Computed values

| compound | symmetry | case | method | result |
|---|---|---|---|---|
| cubic Cu | Fm-3m, #225 | molybdenum as a solute on the (111) face, unreconstructed, with the A step (close-packed, with a square microfacet), on the vicinal (557) surface with terraces 12.4 Å wide, one Mo per 7.6 Å of step, with Mo attached to the step as an adatom | DFT (PBEsol) | vertical distance above the unrelaxed step edge -0.04 angstrom; lateral distance from the unrelaxed step edge (positive towards the lower terrace) 2.18 angstrom; minimum Mo-Cu distance 2.52 angstrom |
| cubic Pt | Fm-3m, #225 | adsorbed S* on the (111) facet, unreconstructed, with the B step (close-packed, with a triangular microfacet), on the vicinal (332) surface with terraces 12.8 Å wide, one S per 8.3 Å of step, with S at the step, bonded to 1 Pt of the step's edge | DFT (PBEsol) | vertical distance above the unrelaxed step edge 1.77 angstrom; lateral distance from the unrelaxed step edge (positive towards the lower terrace) 0.94 angstrom; minimum S-Pt distance 2.11 angstrom |
| hexagonal Ru | P6_3/mmc, #194 | tin as a solute on the (0001) face, unreconstructed, with the B step (close-packed, with a triangular microfacet), on the vicinal (01-19) surface with terraces 10.5 Å wide on average, between A and B steps in turn, one Sn per 8.1 Å of step, with Sn in place of a step-edge Ru atom | DFT (PBEsol) | vertical distance above the unrelaxed step edge 0.22 angstrom; lateral distance from the unrelaxed step edge (positive towards the lower terrace) 0.06 angstrom; minimum Sn-Ru distance 2.78 angstrom |
| cubic Mo | Im-3m, #229 | adsorbed Cl* on the (110) facet, unreconstructed, with the step along [1-11], on the vicinal (5 4 -1) surface with terraces 11.5 Å wide, one Cl per 8.1 Å of step, with Cl at the step, bonded to 2 Mo of the step's edge and 1 Mo of the terrace | DFT (PBEsol) | vertical distance above the unrelaxed step edge 1.78 angstrom; lateral distance from the unrelaxed step edge (positive towards the lower terrace) -0.74 angstrom; minimum Cl-Mo distance 2.46 angstrom |